First-principles data

ωB97M-V/SMD//B3LYP-D4 with 12 explicit outer waters gives aqueous [V(C2H4O2)(OH)(H2O)4]²⁺ (octahedral, triplet, ligand bound by 1 carboxyl O, protonated at carboxyl O; ligand, in any protonation state: acetate) a total intrinsic atomic orbital charge on the outer waters of 0.68 e.
ωB97M-V/SMD//B3LYP-D4 with 12 explicit outer waters gives [Ag(C₃H₃N₂)₂]- in aqueous media (linear, singlet, ligand bound by 2 ring N; ligand, in any protonation state: pyrazole) a total intrinsic atomic orbital charge on the outer waters of -0.36 e.